crystal; symmetry; system; measured; theory; remark; result
RuFe3Zn4; P4/mmm; on the lattice of RuFe3Al4; -; vdW-DF2; -; "density of states within about 0.2 eV of the Fermi level 0.988 states/eV per atom; spin polarisation near the Fermi level -56.65 %; largest spin moment on one atom 2.177 μB"
VAu; P4/mmm; -3% uniaxial strain along [001]; -; DFT (PBEsol); -; "density of states within about 0.2 eV of the Fermi level 1.336 states/eV per atom; mean Fermi velocity 3.299 10⁵ m/s; energy relative to the unstrained cell 5.070 meV/atom; uniaxial stress, positive in tension -2.890 GPa"
ordered GaTe0.5S0.5; P4/mmm; -; -; DFT (PBEsol); -; density of states within about 0.2 eV of the Fermi level 0.343 states/eV per atom
Ti2CrRh; P4/mmm; -; -; r²SCAN+SOC; -; density of states within about 0.2 eV of the Fermi level 0.750 states/eV per atom
MnRhPd6; Fmmm; -; -; DFT (PBEsol); doubtful; density of states within about 0.2 eV of the Fermi level 1.487 states/eV per atom
Zr2MoSi2; C2/m; -; -; vdW-DF3-opt1; -; density of states within about 0.2 eV of the Fermi level 0.524 states/eV per atom
Heusler Co2MnGa; -; -1.6% uniaxial strain along [110]; unstrained Co2MnGa (L21, Fm-3m): ordered moment 3 μB (for Mn); DFT (PBEsol); -; "density of states within about 0.2 eV of the Fermi level 0.549 states/eV per atom; mean Fermi velocity 1.898 10⁵ m/s; spin polarisation near the Fermi level 75.92 %; largest spin moment on one atom 2.648 μB; magnetocrystalline anisotropy (positive for an easy axis) -0.008 meV/atom; magnetocrystalline anisotropy per volume (positive for an easy axis) -0.115 MJ/m³"
CoPt2Cu; P4/mmm; -; -; WC; -; "density of states within about 0.2 eV of the Fermi level 0.741 states/eV per atom; mean Fermi velocity 4.269 10⁵ m/s; spin polarisation near the Fermi level -41.92 %; largest spin moment on one atom 1.938 μB; orbital moment of the most magnetic element 0.070 μB"
Ag6HgGa; P4/mmm; -; -; r2SCAN meta-GGA; -; density of states within about 0.2 eV of the Fermi level 0.304 states/eV per atom
YAg2Al2; I4/mmm; -; -; v2-sregTM; -; density of states within about 0.2 eV of the Fermi level 0.501 states/eV per atom
YCd2Ga2; I4/mmm; -; -; r2SCAN meta-GGA; -; density of states within about 0.2 eV of the Fermi level 0.217 states/eV per atom
Ba2RuHgN; P4/mmm; -; -; HSE06 hybrid DFT; -; density of states within about 0.2 eV of the Fermi level 0.486 states/eV per atom
WAs2; Cmc21; -; -; WC; -; density of states within about 0.2 eV of the Fermi level 0.214 states/eV per atom
Nb5Ag2; I4/mmm; -1.2% biaxial strain in the (110) plane; -; DFT (PBEsol); -; "density of states within about 0.2 eV of the Fermi level 0.847 states/eV per atom; energy relative to the unstrained cell 4.384 meV/atom; mean in-plane stress, positive in tension -3.196 GPa"
Ba2MnTaO6; Fm-3m; on the lattice of Ba2YbTaO6; -; DFT (PBEsol); -; "density of states within about 0.2 eV of the Fermi level 0.184 states/eV per atom; spin polarisation near the Fermi level 100 %; largest spin moment on one atom 3.721 μB"
Ag2Al3; I4/mmm; -; -; DFT (PBEsol); doubtful; density of states within about 0.2 eV of the Fermi level 0.331 states/eV per atom
TaVW2; Fm-3m; -; -; r2SCAN meta-GGA; -; "density of states within about 0.2 eV of the Fermi level 0.798 states/eV per atom; mean Fermi velocity 5.868 10⁵ m/s; shear modulus (Hill average) 53.86 GPa; Young's modulus (Hill average) 150.9 GPa; elastic constant C11 360.9 GPa; elastic constant C12 201.7 GPa"
NiCo3Ge3Si; R3; -2.4% biaxial strain in the (10-10) plane; -; r2SCAN meta-GGA; -; "density of states within about 0.2 eV of the Fermi level 0.398 states/eV per atom; energy relative to the unstrained cell 14.93 meV/atom; mean in-plane stress, positive in tension -8.798 GPa"
HfGe; P63/mmc; -; -; TM; -; "density of states within about 0.2 eV of the Fermi level 0.361 states/eV per atom; mean Fermi velocity 5.030 10⁵ m/s"
Ta5Al; C2/m; at 6 GPa; -; DFT-LDA; -; density of states within about 0.2 eV of the Fermi level 0.818 states/eV per atom
Ba3BiAs4; Immm; +1.5% uniaxial strain along [001]; -; HSE06 hybrid DFT; doubtful; density of states within about 0.2 eV of the Fermi level 0.204 states/eV per atom
NiAl2Cu5; Pmmm; -; -; DFT (PBEsol); -; density of states within about 0.2 eV of the Fermi level 0.377 states/eV per atom
Cu4Si; I4/m; +1% uniaxial strain along [110]; -; DFT (PBEsol); -; "density of states within about 0.2 eV of the Fermi level 0.260 states/eV per atom; energy relative to the unstrained cell 0.560 meV/atom; uniaxial stress, positive in tension 1.426 GPa"
HfNb3C2P2; P3m1; -; -; vdW-DF3-opt1; -; density of states within about 0.2 eV of the Fermi level 0.248 states/eV per atom
Y3ZrRh4; P4/mmm; +1% biaxial strain in the (001) plane; -; r2SCAN meta-GGA; doubtful: the k-mesh, or the interpolation on it, may be too coarse; density of states within about 0.2 eV of the Fermi level 0.524 states/eV per atom
Co7Pd; P-6m2; +1% biaxial strain in the (10-10) plane; -; TM; -; "density of states within about 0.2 eV of the Fermi level 0.852 states/eV per atom; spin polarisation near the Fermi level -65.84 %; largest spin moment on one atom 1.738 μB"
Al4Bi3Sb; I4mm; -; -; r2SCAN meta-GGA; doubtful: it relaxed to a cell whose proportions differ from the given one's by over 8%; "density of states within about 0.2 eV of the Fermi level 0.150 states/eV per atom; shear modulus (Hill average) 10.04 GPa; Young's modulus (Hill average) 25.31 GPa; elastic constant C11 52.90 GPa; elastic constant C12 33.98 GPa; elastic constant C13 8.17 GPa"
TiNb4C4; I4/m; -2% uniaxial strain along [110]; -; HLE17; -; density of states within about 0.2 eV of the Fermi level 0.439 states/eV per atom
SrPd2In; Pmma; +2% biaxial strain in the (001) plane; -; vdW-DF-cx; -; density of states within about 0.2 eV of the Fermi level 0.409 states/eV per atom
Ni3Cd; Pmm2; -; -; DFT (PBEsol); -; "density of states within about 0.2 eV of the Fermi level 1.351 states/eV per atom; mean Fermi velocity 1.932 10⁵ m/s; spin polarisation near the Fermi level -50.97 %; largest spin moment on one atom 0.388 μB; magnetocrystalline anisotropy (positive for an easy axis) 0.000 meV/atom; magnetocrystalline anisotropy per volume (positive for an easy axis) -0.005 MJ/m³"
Cu4LiAl; C2/m; -1% uniaxial strain along [001]; -; r2SCAN meta-GGA; -; "density of states within about 0.2 eV of the Fermi level 0.281 states/eV per atom; energy relative to the unstrained cell 0.447 meV/atom; uniaxial stress, positive in tension -1.142 GPa"
Mg2Co2Ge; P4/mbm; -; -; HSE06 hybrid DFT; -; "density of states within about 0.2 eV of the Fermi level 0.254 states/eV per atom; spin polarisation near the Fermi level -7.84 %; largest spin moment on one atom 1.867 μB"